First-principles data

According to PBEsol, a two-dimensional structure of ReWO6 has a density of states within about 0.2 eV of the Fermi level of 0.278 states/eV per atom.

At the r2SCAN level, trigonal Ti2Te3 (P-31c) (+0.8% uniaxial strain parallel to [0001]) shows a mean transverse strain of -0.212 %.

According to PBEsol, rocksalt LaS (Fm-3m) has a density of states within about 0.2 eV of the Fermi level of 0.541 states/eV per atom, a mean Fermi velocity of 7.307 10⁵ m/s, a Drude plasma energy (mean over directions) of 5.688 eV and a resistivity times mean free path, ρλ (mean over directions) of 11.25 10⁻¹⁶ Ω m².

According to rev-vdW-DF2, orthorhombic Al4Co6TaZr (Pmm2) has a net magnetic moment of 0.22 μB per atom.

At the PET-MAD-S 1.6+D3(BJ) (machine-learned potential) level, a two-dimensional structure of MoWS2Se2 (uniaxial ε = +0.8% along the shortest lattice translation) (remark: without LO-TO splitting) shows a highest zone-center phonon frequency of 397 cm⁻¹.

At the PBE level, orthorhombic AuLiO (Fddd) shows a mean electron effective mass of 1.38 electron masses.

According to PBEsol, cubic SnFeCo2 (Fm-3m) (lattice parameters set to Os2FeSn values) has a calculated band gap of 0.00 eV.

According to PBE, rhombohedral NiNa2O6 (R-3) (lattice parameters set to Na2PdO6 values) has a mean distance to the nearest neighbour of 1.681 Å and a mean distance from the Ni site to its 6 nearest neighbours of 1.996 Å.

According to r2SCAN, Pb2LaTaO6 (P4/mmm) has a mean electron effective mass of 0.28 electron masses.

According to PBEsol, CuPt-ordered GaAs0.5Sb0.5 (R3m) (lattice parameters set to Al2AsSb values) (remark: doubtful) has a density of states within about 0.2 eV of the Fermi level of 0.029 states/eV per atom.

According to CHGNet 0.3.0+D3(BJ) (machine-learned potential), half-Heusler SnAuSc has a lowest optical phonon at the zone centre (negative if imaginary) of 104.6 cm⁻¹.

According to PBE, TaSiC2 (P3m1) has a formation energy of 0.07 eV per atom.

At the r2SCAN level, hexagonal Hf2P (P-62m) (+3% (0001) biaxial strain) shows a lattice constant a of 7.267 Å, a lattice constant c of 3.569 Å, a density of 11.84 g/cm³, a mean distance to the nearest neighbour of 2.699 Å, a shortest distance from P to its first shell of neighbours of 2.578 Å and a longest distance from P to its first shell of neighbours of 2.992 Å.

At the LDA level, orthorhombic MoW2Si6 (C222) (-2.4% (010) biaxial strain) shows a lowest optical phonon at the zone centre (negative if imaginary) of 161.8 cm⁻¹.

At the PBEsol level, rhombohedral Cd3MgSSe3 (R3m) shows a volume of 26.8 Å³ per atom.

According to PBE+U, hexagonal Ni2K2CsF9 (P63/mmc) has a lattice constant a of 6.110 Å and a lattice constant c of 14.49 Å.

At the PBEsol level, cubic SnCoAu2 (Fm-3m) (lattice parameters set to Au2PdSn values) shows a density of states within about 0.2 eV of the Fermi level of 1.204 states/eV per atom, a mean Fermi velocity of 2.421 10⁵ m/s, a spin polarisation near the Fermi level of -68.14 % and a largest spin moment on one atom of 1.561 μB.

At the revTPSS level, hexagonal W2ZrHfSi2 (P-62m) (remark: doubtful) shows a density of states within about 0.4 eV of the Fermi level of 0.814 states/eV per atom.

At the PBE+D3 level, tetragonal AuNaCs2Cl6 (I4/mmm) (P = 6 GPa) shows a hole mass (harmonic mean over directions) of 3.508 m_e.

According to r2SCAN+rVV10, orthorhombic Sn2ZrCa3O9 (Cmmm) (lattice parameters set to Pb3ZrSn2O9 values) (remark: doubtful) has a hole mass (harmonic mean over directions) of 1.232 m_e.

According to PBE, Mg2Pb (Fm-3m) has a density of states within about 0.2 eV of the Fermi level of 0.100 states/eV per atom.

At the WC level, tetragonal Mn (I4/mmm) shows a density of states within about 0.4 eV of the Fermi level of 1.283 states/eV per atom and a largest spin moment on one atom of 1.776 μB. In experiments on Mn (α, I-43m), the ordered moment is 1.83 μB (for Mn, site II, noncollinear antiferromagnetic state, Freeman-Watson form factor, neutron diffraction).

At the r2SCAN level, SiO2 (P6422) (+1% uniaxial strain along [11-20]) shows an energy relative to the unstrained cell of 0.553 meV/atom and a uniaxial stress, positive in tension of 1.356 GPa.

According to PBEsol, tetragonal ordered In0.75Ga0.25Se (I-42m) (lattice parameters set to In3GaTe4 values) has a lowest optical phonon at the zone centre (negative if imaginary) of -40.20 cm⁻¹.